Simulation summary

hexagonal AsN₂SZr₄ (No. 187) by BEEF-vdW => density of states N(E) averaged over approximately EF ± 0.4 eV 0.362 states/eV per atom
Ru2PtAg (Cm), neutral Ru-on-Pt antisite, 36-atom cell by r2SCAN => density of states N(E) averaged over approximately EF ± 0.4 eV 0.852 states/eV per atom
PuGa3 (P63/mmc), Zn substituting for Ga, 1 in 18 by r2SCAN (remark: not the ground state) => density of states N(E) averaged over approximately EF ± 0.4 eV 0.755 states/eV per atom, spin polarization P close to the Fermi level 49.92 %, net magnetic moment of the simulation cell (spin only) 30.91 μ_B, maximum spin magnetic moment on a single atom 5.022 μ_B
tetragonal As₄Sc₅Se (No. 87), neutral Sc vacancy defect (next to 5 As and 1 Se), 30-atom supercell by HSE06 => density of states N(E) averaged over approximately EF ± 0.4 eV 0.080 states/eV per atom
tetragonal Co₂PdPtSi₂ (No. 99), neutral Si vacancy defect (next to 4 Co, 1 Pd and 4 Pt), 24-atom supercell by r2SCAN => density of states N(E) averaged over approximately EF ± 0.4 eV 0.623 states/eV per atom, spin polarization P close to the Fermi level -46.47 %, net magnetic moment of the simulation cell (spin only) 7.869 μ_B, maximum spin magnetic moment on a single atom 1.576 μ_B
hexagonal CaGaNi₂ (No. 194), neutral Ni-on-Ga antisite defect, 32-atom supercell by optB86b-vdW => density of states N(E) averaged over approximately EF ± 0.4 eV 0.673 states/eV per atom
tetragonal CoNi₂RuSi₈ (No. 139), neutral Ru-on-Si antisite defect (site 1 of 2), 24-atom supercell by HSE06 => density of states N(E) averaged over approximately EF ± 0.4 eV 0.214 states/eV per atom
tetragonal AsNbSc (No. 129), Ti substitutional on Sc, 1 out of 8 by optB88-vdW => density of states N(E) averaged over approximately EF ± 0.4 eV 0.626 states/eV per atom